First-principles data

Task: estimate the DFT-r2SCAN result for Sr$_3$Cu$_2$As$_4$ (C2/m).
Answer: Bader volume averaged over Sr sites 19.5 Å^3, Bader volume averaged over Cu sites 18.0 Å^3 and Bader volume averaged over As sites 30.1 Å^3

Task: estimate the r2SCAN+U result for CaSc$_2$VO$_6$ (P1).
Answer: Curie transition temperature 2.8 K, mean-field ordering temperature 3.7 K, Θ$_{CW}$ 3.7 K, spin wave (SW) bandwidth W$_{SW}$ 2.8 meV, spin wave stiffness D 9.0 meV Å² and exchange stiffness constant 0.03 pJ/m

Q: What does DFT-r2SCAN give for W$_5$Rh$_6$Pt (Immm)?
A: The g(E$_F$) is 0.54 per eV per atom.

Task: estimate the DFT-r2SCAN result for Sc$_6$As$_2$PTe$_3$ (C2/m).
Answer: g(E$_F$) 0.42 per eV per atom